Simulation summary

We ran HISS on tetragonal scheelite BiVO₄(101) (4.7 Å slab) and found that its electron affinity is 2.93 eV.
We ran CAM-B3LYP on a neutral Os self-interstitial in Sr₂OsH₆ (Fm3̄m) (72-atom host supercell) and found that its calculated E_gap (HOMO-LUMO) is 2.801 eV, its total spin magnetic moment of the cell is 1.998 μ_B and its largest atomic spin magnetic moment is 1.302 μ_B.
When a neutral Se-site vacancy (site 3 of 3) in PdSe₆Cl₂ (P2₁/c) (36-atom host supercell) is calculated with rVV10, the calculated largest energy gap near the Fermi level is 0.699 eV and the calculated E_gap (HOMO-LUMO) is 0.699 eV.
When a neutral As-on-P antisite defect (site 3 of 4) in InGa₇P₇As (Cm) (32-atom simulation cell, with respect to the elemental phases) is calculated with DFT-HSE06, the defect formation energy is 0.14 eV.
When RbNbCl6 (R-3m) is calculated with DFT (LDA) (remark: doubtful: it includes the strain energy of another functional's geometry), the formation enthalpy is -1.66 eV per atom.
We ran MACE-MPA-0 (machine-learned potential) on W substituting for V in V2AlC MAX phase (P63/mmc) (1 in 16) and found that its substitutional energy is 0.90 eV.
We ran DFT-HSE06 on a Zn atom occupying a Cu lattice site in CuAl₂O₄ (I4₁/amd) (substituted fraction x = 1/4) (remark: doubtful: it includes the strain energy of another functional's geometry) and found that its substitutional energy is -2.47 eV.
We ran r2SCAN+rVV10 on a neutral Ni self-interstitial in Y₃NiAl₃ (P1̄) (28-atom host supercell) and found that its DOS near E_F (about ±0.4 eV) is 0.745 states/eV per atom.